Task: estimate the DD-r2SCAN result for a substitutional Au impurity adjacent to a Mn interstitial in silicon (N↑ − N↓ equivalent to 3 μB at q = +1 and 4 μB at q = 0) (remark: may be a broken-symmetry spin state; from an extrapolated curve; such barriers missed their lab check, and real ones can be far lower).
Answer: classical capture barrier from the configuration-coordinate curves (electron capture at charge +1) 0.96 eV and classical capture barrier from the configuration-coordinate curves (hole capture at charge 0) 0.38 eV

Q: What does HSE06 hybrid DFT give for a N atom occupying an O lattice site in HZO in No. 7 (2Hf+2Zr-coordinated O site (mean 2.19 Å), net spin polarization 1 μB in the +4 charge state and 0 μB in the +3 charge state) (remark: it has rearranged away from the named sites; one charge is never the lowest (negative U); the host also self-traps holes; such barriers missed their lab check, and real ones can be far lower)?
A: The classical capture barrier from the configuration-coordinate curves (hole capture at charge +3) is 0.01 eV and the Marcus capture barrier (hole capture at charge +3) is 0.01 eV.

Task: estimate the r2SCAN meta-GGA result for a C atom occupying a N lattice site adjacent to a vacancy on the Al sublattice in aluminum nitride (N↑ − N↓ equivalent to 1 μB at q = -1 and 0 μB at q = -2) (remark: one charge is never the lowest (negative U); from an extrapolated curve; such barriers missed their lab check, and real ones can be far lower).
Answer: classical capture barrier from the configuration-coordinate curves (hole capture at charge -2) 1.50 eV

Task: estimate the HSE06 hybrid DFT result for a Hf atom occupying a Si lattice site adjacent to a F interstitial in quartz (silicon dioxide) in No. 154 (total magnetic moment 1 μB for q = 0 and 0 μB for q = -1, metastable configuration at q = 0) (remark: the carrier changes its orbital on the way; such barriers missed their lab check, and real ones can be far lower).
Answer: classical capture barrier from the configuration-coordinate curves (electron capture at charge 0) 1.35 eV, Marcus capture barrier (electron capture at charge 0) 2.49 eV and Marcus capture barrier (hole capture at charge -1) 0.00 eV

Q: What does r2SCAN meta-GGA give for a Te atom occupying an O lattice site in alpha-aluminium oxide (N↑ − N↓ equivalent to 0 μB at q = +4 and 1 μB at q = +3) (remark: it has rearranged away from the named sites; one charge is never the lowest (negative U); an unsure charge correction; from an extrapolated curve; such barriers missed their lab check, and real ones can be far lower)?
A: The classical capture barrier from the configuration-coordinate curves (electron capture at charge +4) is 1.61 eV.

Q: What does HSE06 hybrid DFT give for Ca on Hf's site next to a vacancy of O in monoclinic HfO2 in P21/c (on the O site with 3 Hf neighbours at a mean 2.08 Å, net spin 0 μB at charge 0 and 1 μB at charge -1, in a metastable form at charge -1) (remark: such barriers missed their lab check, and real ones can be far lower)?
A: The classical capture barrier from the configuration-coordinate curves (electron capture at charge 0) is 0.00 eV and the Marcus capture barrier (electron capture at charge 0) is 0.00 eV.

Q: What does r2SCAN meta-GGA give for Cd on Zr's site in monoclinic ZrO2 in P21/c (net spin 0 μB at charge 0 and 1 μB at charge -1) (remark: one charge is never the lowest (negative U); one vibration describes it poorly; the host also self-traps holes; from an extrapolated curve; such barriers missed their lab check, and real ones can be far lower)?
A: The classical capture barrier from the configuration-coordinate curves (hole capture at charge -1) is 0.49 eV and the Marcus capture barrier (hole capture at charge -1) is 0.60 eV.

Q: What does HSE06 hybrid DFT give for an As atom occupying an O lattice site in zinc(II) oxide (N↑ − N↓ equivalent to 1 μB at q = +4 and 0 μB at q = +3) (remark: it has rearranged away from the named sites; one charge is never the lowest (negative U); the same atoms are lower as another defect; an unsure charge correction; from an extrapolated curve; such barriers missed their lab check, and real ones can be far lower)?
A: The classical capture barrier from the configuration-coordinate curves (electron capture at charge +4) is 0.34 eV.

Q: What does DD-r2SCAN give for B on Be's site in wurtzite BeO in P63mc (net spin 0 μB at charge -3 and 1 μB at charge -4, in a metastable form at charge -3) (remark: the same atoms are lower as another defect; an unsure charge correction; such barriers missed their lab check, and real ones can be far lower)?
A: The classical capture barrier from the configuration-coordinate curves (electron capture at charge -3) is 0.01 eV and the Marcus capture barrier (electron capture at charge -3) is 0.02 eV.

Task: estimate the r2SCAN meta-GGA result for a Mg atom occupying a Si lattice site adjacent to Si on the N site in beta-silicon nitride in No. 176 (N site type: 3 × Si at mean 1.74 Å, spin polarization 0 μB at q = -1 and 1 μB at q = -2, metastable minimum used for q = -1) (remark: from an extrapolated curve; such barriers missed their lab check, and real ones can be far lower).
Answer: classical capture barrier from the configuration-coordinate curves (electron capture at charge -1) 0.03 eV

Task: estimate the HSE06 hybrid DFT result for Li on Ga's site next to interstitial F in wurtzite GaN in P63mc (net spin 1 μB at charge -2 and 0 μB at charge -3) (remark: the pair isn't bound at some charges; from an extrapolated curve; such barriers missed their lab check, and real ones can be far lower).
Answer: classical capture barrier from the configuration-coordinate curves (hole capture at charge -3) 0.79 eV

Q: What does r2SCAN meta-GGA give for C on O's site in hexagonal La2O3 in P-3m1 (net spin 2 μB at charge +2 and 1 μB at charge +1) (remark: one charge is never the lowest (negative U); from an extrapolated curve; such barriers missed their lab check, and real ones can be far lower)?
A: The classical capture barrier from the configuration-coordinate curves (electron capture at charge +2) is 0.29 eV.